SevenNet-0 (machine-learned potential) predicts that TiZrNO (R3m, rhombohedral) has a bulk modulus B_0 of 213 GPa.